Simulation summary

the reaction Al(CH3CH(CH2)CH3)3(g) + Co(Me-amd)2(g) → CoAl(s) + CH3CH(CH3)CH3(g) + 2 CH3C(CH2)CH3(g) + 1/4 CH3CCH(g) + 13/4 CH3CN(g) + 3/4 HCN(g) + 15/4 H2(g), Me-amd: N,N'-dimethylacetamidinate by ωB97M(2) with measured sublimation enthalpies and rev-vdW-DF2's formation energy of the solid (remark: the same calculation in ωB97M-V missed its lab check) => enthalpy of reaction at 298 K 2.28 eV
InGaZnO<sub>4</sub> in the amorphous state, In atom (bonded to 4 O and 2 H; to 5 O without the defect; 1.81 Å from the defect) at an O vacancy holding two H (charge 0; as two H on metals; the missing O was bonded to 3 In and 1 Zn; nearest metals In at 1.8 Å, Zn at 2.0 Å, In at 2.2 Å, In at 2.6 Å and Ga at 3.5 Å) by LAK on r2SCAN geometries (remark: such values missed their lab check, which had only other elements; a learned potential made the glass; includes a lasting rearrangement of the glass) => ¹¹⁵In NMR quadrupolar coupling parameter C_Q 230 MHz
amorphous In-Ga-Zn oxide (In:Ga:Zn = 4:2:3), O atom (neighbours Ga at 1.84 Å (which has 4 O), Ga at 1.86 Å (4 O), Ga at 1.94 Å (5 O)), defect-free, quenched sample 4, 1 eV broadening, energy scale calibrated to ZnO's measured peak by r2SCAN with half a core hole (remark: such values missed their lab check; a learned potential made the glass) => O K-edge XANES onset energy at σ = 0.25 Mb 532.86 eV, center of gravity of the O K-edge absorption from 528 to 548 eV 539.45 eV, O K-edge XAS peak position (1st of 2 peaks) 537.3 eV, energy position of oxygen K-edge XANES peak 2 of 2 540.1 eV
Ga<sub>2</sub>O<sub>3</sub> in the amorphous state, O atom (bonded to 3 Ga; 3.03 Å from the defect) at an O vacancy holding one H (charge +1; as H on metal; the missing O was bonded to 3 Ga; nearest metals Ga at 1.8 Å, Ga at 2.0 Å, Ga at 2.3 Å, Ga at 3.1 Å and Ga at 3.2 Å) by LAK on r2SCAN geometries (remark: such values missed their lab check; a learned potential made the glass) => NQCC C_Q for ¹⁷O 5.32 MHz
thermal ALD of Al3Sc on Al/Sc-terminated Al3Sc(111) from Sc(acac)3, then Al(N(CH3)2)3, then H2, doses: 10 Pa for 2 s then 100 Pa for 10 s then 100 Pa for 10 s, with 5 s purges, acac: acetylacetonate by a mean-field microkinetic model on optB88-vdW//rev-vdW-DF2 (worse than guessing on published processes) (remark: this model missed its lab check; the model has no sink for the precursor's carbon, so any that stays limits growth; saturation is unsure, as dense layers rebuild the surface; no growth of Al3Sc, with solid Sc2O3 favoured; that may be false, as this functional puts deposition too far uphill) => net Al GPC at 100 °C 0.00 atoms/nm², net Sc GPC at 100 °C 0.00 atoms/nm²
CH3C(CH)OH adsorbed on Al-terminated RuAl(100) by optB88-vdW//rev-vdW-DF2 (remark: the same calculation in rev-vdW-DF2 missed its lab check; some starts fell apart, so it may be short-lived) => reaction energy to form it from the gases CH<sub>4</sub>, H<sub>2</sub>O and H<sub>2</sub> 2.41 eV
hydroxylated monoclinic ZrO<sub>2</sub>(-111) facet bearing 4.5 bridging OH groups per square nanometer, reaction RuCpEt(CO)2 → Ru(C5H5)Et(CO)* + CO (RuCpEt(CO)2 = dicarbonyl(cyclopentadienyl)(ethyl)ruthenium), 1.33 nm² cell by HSE06-D3(BJ)//r2SCAN+rVV10 (remark: not checked against measurements) => E(adsorbed products) − E(separated reactants) -0.31 eV, reaction energy from the separated reactants to the separated products 0.19 eV, energy required to desorb the gaseous product 0.50 eV
hydrogen-terminated silicon (110) with one Si-H bond per top-layer atom, etch step (*Si)(*SiH)SiF2 + HF(g) + NH3(g) → (*Si)SiF3 + *SiH2 + NH3(g) (HF breaking the Si-Si chain bond, with NH3 as the proton's relay; once the site has reacted with 1 HF), 1.25 nm² cell by HSE06-D3(BJ)//r2SCAN+rVV10 with a CCSD(T) cluster correction (remark: not checked against measurements) => co-adsorption energy of the two reactant molecules (negative if bound) -0.81 eV, reaction energy from separated reactants to separated products -0.95 eV, energy of the adsorbed products relative to the separated reactants -1.13 eV, desorption energy E<sub>des</sub> of the volatile product 0.18 eV
clean InP(110) surface after uptake of 4.1 Cl atoms/nm², removal of one surface atom as InCl3(g), 1.47 nm² cell by RPBE//r2SCAN+rVV10 (remark: not checked against measurements; a rebuilt layer, which a real surface needn't reach; an upper bound) => energy of removal at the most favourable site found, using surface ligands where any are needed 2.49 eV
bare C54-TiSi2(001), Cl atom (bonded to 2 Ti of the surface) of reacted HCl (split into Cl (on Ti) and H (on Si and Ti)), coverage 0.64 per nm² by PBEsol ΔSCF on r2SCAN+rVV10 geometries (remark: not checked against measurements; the thin slab distorts; the surface is metastable, as it has a lower form; includes a rearrangement of the slab; other products may be lower) => Cl 2p3/2 core-electron binding energy shift (ΔCEBE) relative to Cl bound to H in an isolated HCl molecule once the adsorbate-free substrate's work function is added -4.74 eV
step in which adsorbed Ti(CH<sub>3</sub>)(NH<sub>2</sub>)Cl<sub>3</sub> and adsorbed H react to give adsorbed Ti(NH<sub>2</sub>)Cl<sub>3</sub> and adsorbed CH<sub>4</sub> on N/Ti-terminated TiN(100) by rev-vdW-DF2 (remark: this method missed its lab check) => E<sub>TS</sub> − E<sub>IS</sub>, with the reactants adsorbed separately as the initial state 1.14 eV
2L WS<sub>2</sub> (R-type, AbA BcB → AbA CaC sliding), under a vertical pressure of 1 GPa, sites lettered from the bottom, anions in capitals by rev-vdW-DF2 (remark: not checked against measurements; sensitive to the choice of valence shells) => activation energy for interlayer sliding 21.31 meV per unit cell, interlayer sliding barrier per unit area 2.448 meV/Å², interlayer shear strength 676 MPa